Compound & Space group & Case & Method & Result \\
\hline
alpha-CoV2O6 & C2/m & (010) surface, ending in half a plane of CoV2O6 over CoV2O6, from the bulk band edges & r2SCAN+U & ionisation energy 7.48 eV \\
B2 PdAl & Pm-3m & (100) surface, ending in half a plane of Pd over Al & r2SCAN & WF 4.50 eV \\